First-principles data

When Bi5Fe2O12 [C2/m] is calculated with r²SCAN+U, by a search for non-collinear orders, the M_tot (noncollinear) is 9.00 μB per formula unit.

We ran r²SCAN, by a search for non-collinear orders on TiAuAl [P63/mmc] and found that its M_tot (noncollinear) is 0.00 μB per formula unit.

We ran r²SCAN, by a search for non-collinear orders on NiAs-type FeSb and found that its M_tot (noncollinear) is 0.00 μB per formula unit.

When NdFeRu [Imma] is calculated with r²SCAN, by a search for non-collinear orders (remark: 4f moments left out), the M_tot (noncollinear) is 2.88 μB per formula unit.